First-principles data

According to r²SCAN+rVV10, a neutral As atom on Si's site in 4H-SiC(000-1):H surface (simulation cell of area 0.98 nm²) (remark: a state is metallic, and so sensitive to the k-mesh) has a mean length of the As atom's bonds to the host (in the fourth atomic layer) of 1.93 Å and a mean length of the As atom's bonds to the host (in the sixth atomic layer) of 1.93 Å.

According to r²SCAN+rVV10, a neutral As atom on Si's site in Si(001)-(2×1)-Br surface (surface supercell of 2.36 nm²) has an average As–host bond length in the topmost atomic layer of 2.45 angstrom, an avg. As-host bond length (As in atomic layer 2) of 2.44 angstrom, a mean length of the As atom's bonds to the host (in the third atomic layer (between the dimer rows)) of 2.45 Å, a mean length of the As atom's bonds to the host (in the third atomic layer (under a dimer row)) of 2.41 Å, a mean length of the As atom's bonds to the host (in the fourth atomic layer (between the dimer rows)) of 2.45 Å and a mean length of the As atom's bonds to the host (in the fourth atomic layer (under a dimer row)) of 2.41 Å.

According to r²SCAN+rVV10, a neutral As atom on Si's site in clean Si(001)-2×1, with its top layer of Sb (2.36 nm² cell) (remark: includes a rearrangement of the surface) has a mean length of the As atom's bonds to the host (in the third atomic layer (under a dimer row)) of 2.40 Å.

At the r²SCAN+rVV10 level, a neutral As atom on Si's site in adsorbate-free P-terminated Si(001) surface with 2×1 periodicity (surface supercell of 2.36 nm²) shows an avg. As-host bond length (As in atomic layer 2) of 2.52 angstrom, a mean length of the As atom's bonds to the host (in the third atomic layer (between the dimer rows)) of 2.50 Å, a mean length of the As atom's bonds to the host (in the third atomic layer (under a dimer row)) of 2.37 Å, a mean length of the As atom's bonds to the host (in the fourth atomic layer (between the dimer rows)) of 2.46 Å, a mean length of the As atom's bonds to the host (in the fourth atomic layer (under a dimer row)) of 2.38 Å and a mean distance from arsenic in the sixth atomic layer to its bonded host neighbours of 2.43 angstrom.

At the r²SCAN+rVV10 level, a neutral As atom on Ge's site in H-covered Ge(001)-2×1 (1.28 nm² cell) shows a mean distance from arsenic in the sixth atomic layer to its bonded host neighbours of 2.50 angstrom, a mean length of the As atom's bonds to the host (in the ninth atomic layer) of 2.50 Å and a mean length of the As atom's bonds to the host (in the top atomic layer, without that site's H) of 2.49 Å.

According to r²SCAN+rVV10, a neutral As atom on Si's site in adsorbate-free Ge-terminated Si(001) surface with 2×1 periodicity (surface supercell of 2.36 nm²) has a mean length of the As atom's bonds to the host (in the ninth atomic layer) of 2.42 Å.

At the r²SCAN+rVV10 level, a neutral As atom on N's site in 2×2-reconstructed GaN(0001) surface with N adatoms and H coverage (surface supercell of 1.05 nm²) shows a mean length of the As atom's bonds to the host (in an adatom's place) of 2.52 Å, an avg. As-host bond length (As in atomic layer 2) of 2.40 angstrom, a mean length of the As atom's bonds to the host (in the fourth atomic layer) of 2.27 Å and a mean distance from arsenic in the sixth atomic layer to its bonded host neighbours of 2.25 angstrom.